| formula | space group | method | result |
|---|---|---|---|
| tetragonal Sc2CuSr2BaLiO5Te2 | #119 | HSE06 | computed Eg (direct) 3.13 eV; computed band gap including spin-orbit coupling 2.74 eV |
| monoclinic SnBeCuLiS4 | #7 | HSE06 | computed Eg (direct) 2.65 eV; D_calc 3.55 g/cm3 |